{"compound": "TiIn2Ge", "space_group": "P21/c", "method": "r2SCAN", "volume per atom [Å³ per atom]": 21.5}
{"compound": "triclinic Hg3(BH4)2Te2", "space_group": "P1", "method": "HSE06", "calculated smallest direct gap [eV]": 3.30}
{"compound": "orthorhombic CoNi4PdB2", "space_group": "Pmn2_1", "method": "PBEsol", "heat of formation [eV atom⁻¹]": -0.23}
{"compound": "monoclinic Pd2InF7", "space_group": "C2/c", "method": "r2SCAN", "net magnetic moment μ [μB per atom]": 0.00}
{"compound": "NbTcO4", "space_group": "I41md", "method": "r2SCAN", "calculated energy band gap [eV]": 0.99}
{"compound": "CoRhIr2", "space_group": "P4mm", "method": "r2SCAN", "density [g/cm³]": 17.01, "E_coh per atom [eV atom⁻¹]": 6.05, "electronic density of states at the Fermi level N(EF) [per eV per atom]": 0.89}
{"compound": "tetragonal Rh2Si2Se", "space_group": "P-4m2", "system": "nonmagnetic calculation", "method": "r²SCAN+rVV10", "heat of formation [eV atom⁻¹]": -0.53}
{"compound": "monoclinic CaNb3O8(010) surface", "space_group": "Cm", "method": "r2SCAN", "surface energy per unit area [J m⁻²]": 0.75}
{"compound": "tetragonal BaCo2Ge2", "space_group": "I4/mmm", "method": "r2SCAN", "heat of formation [eV atom⁻¹]": -0.33}
{"compound": "monoclinic Ba2MnF7", "space_group": "P2_1", "method": "r²SCAN+U", "heat of formation [eV atom⁻¹]": -3.65}
{"compound": "rhombohedral K2Ru2O3(PO4)2", "space_group": "R32", "method": "HSE06", "heat of formation [eV atom⁻¹]": -1.73}
{"compound": "ZrOSe2", "space_group": "P21/m", "system": "no spin", "method": "r²SCAN+rVV10", "heat of formation [eV atom⁻¹]": -1.85}
{"compound": "rhombohedral Ba3Sr13Al8Ru8O48", "space_group": "R3m", "method": "r2SCAN", "volume per atom [Å³ per atom]": 11.6}
{"compound": "monoclinic Si3O4N2H2", "space_group": "C2/c", "method": "derived from the RPA on the volume (on r²SCAN's orbitals)", "theoretical density from the RPA equilibrium volume [g/cm³]": 2.40}
{"compound": "monoclinic SrZnGa2S5", "space_group": "Cm", "method": "r2SCAN", "density [g/cm³]": 3.62, "energy relative to competing phases [meV/atom]": 60, "E_coh per atom [eV atom⁻¹]": 3.87}
{"compound": "tetragonal Na2BaSiO4", "space_group": "I-42m", "method": "AFQMC on cohesion (against r²SCAN)", "auxiliary-field quantum Monte Carlo correction to the cohesive energy [eV atom⁻¹]": -0.01}
{"compound": "As4Te4", "space_group": "P-1", "system": "no spin", "method": "r²SCAN+rVV10", "bulk modulus K [GPa]": 16}
{"compound": "triclinic Ga3C", "space_group": "P-1", "method": "r2SCAN", "heat of formation [eV atom⁻¹]": 0.05}
{"compound": "tetragonal MnCoAl2(101) surface", "space_group": "I4/mmm", "method": "r2SCAN", "work function [eV]": 3.84}
{"compound": "CuPdTe3", "space_group": "P3m1", "system": "no spin", "method": "r²SCAN+rVV10", "calculated energy band gap [eV]": 0.00}
{"compound": "hexagonal YNbF6", "space_group": "P6_3/mmc", "method": "r2SCAN", "density [g/cm³]": 3.14, "energy relative to competing phases [meV/atom]": 159, "E_coh per atom [eV atom⁻¹]": 5.62}
{"compound": "orthorhombic La2PdS5", "space_group": "Pmc2_1", "method": "r²SCAN+rVV10", "volume per atom [Å³ per atom]": 21.8}
{"compound": "tetragonal GeIrO4", "space_group": "P-42_1m", "method": "r2SCAN", "heat of formation [eV atom⁻¹]": -1.35}
{"compound": "cubic ZrTi2Ru", "space_group": "F-43m", "method": "r2SCAN", "density [g/cm³]": 6.96, "energy relative to competing phases [meV/atom]": 142, "E_coh per atom [eV atom⁻¹]": 5.63, "electronic density of states at the Fermi level N(EF) [per eV per atom]": 0.74}